Q: What does DFT-r2SCAN give for Ir3Zn2 in R-3m?
A: The distance between the nearest iridium and zinc atoms is 2.64 angstrom.